{"compound": "W2B on Si(110)", "method": "r²SCAN with HSE06 band edges", "remark": "this method failed its lab check", "electron barrier [eV]": 0.49, "hole barrier [eV]": 0.63}
{"compound": "P4/mmm NbRu(101) on P-3m1 HfS2(0001)", "method": "r²SCAN+rVV10", "shortest distance across [Å]": 2.34, "interface dipole [eV]": -0.71}